First-principles data

Task: estimate the DFT-LDA result for RhPt (space group P4/mmm) (remark: doubtful: it includes the strain energy of another functional's geometry).
Answer: energy of mixing from Pt and Rh in the Fm-3m structure -13.24 meV/atom